First-principles data

1. clean Al(111), ordered monolayer of the phosphonic acid C11H25O4P (R-PO(OH)2 → RPO3H* + ½ H2, R = 11-hydroxyundecyl), coverage 3.63 molecules nm⁻², 1 per surface cell: r2SCAN+rVV10 on rev-vdW-DF2 geometries (remark: not checked against measurements) substrate workfunction (WF) before SAM deposition 4.17 eV